Computed values

Si: silicon with 1 C and 2 H added, structure b7dc42 by PBEsol => energy difference ΔE with respect to the starting configuration 1.48 eV